Simulation summary

According to DFT-PBEsol, Na$_2$LiY$_3$S$_6$ [#12] has an average distance from Na to its 6 nearest neighbors of 2.844 angstrom and an average distance from Li to its 6 nearest neighbors of 2.804 angstrom.